Computed values

According to PBEsol, the band of the bend of OH bonded to Si (2 modes per cell) at the reacting site after the step O-H* + Si(nPr)Cl3 → O-Si(nPr)Cl2* + HCl on alpha-cristobalite SiO2 (101) surface carrying 4.9 × 10¹⁴ single silanols/cm² (A_cell = 1.6 nm²) (remark: not checked against measurements; the product may have lower forms; less sure, as it couples to atoms that were held) has an infrared intensity I⊥ (per cell, field perpendicular to the surface plane) of 130 km/mol.